Calculated properties

NbSiC2 (P63mc), neutral H interstitial, 32-atom cell / GGA-PBE (remark: doubtful: the average over energy may be far from the value at the Fermi level itself, and can even change the other way) / DOS within ~0.4 eV of EF 0.390 states/eV per atom
WMo2C3 (No. 187) / GGA-PBEsol / DOS within ~0.4 eV of EF 0.212 states/eV per atom
InAuSn8 (C222) / r²SCAN / DOS within ~0.4 eV of EF 0.395 states/eV per atom
LiAg (No. 123) / GGA-PBEsol / DOS within ~0.4 eV of EF 0.303 states/eV per atom / direction-averaged ωp 7.658 eV / in-plane Drude plasma frequency 7.674 eV / Drude plasma frequency for light polarized along c 7.626 eV / bulk resistivity × MFP, directional mean 9.457 10⁻¹⁶ Ω m² / ρλ perpendicular to the c-axis 9.406 10⁻¹⁶ Ω m²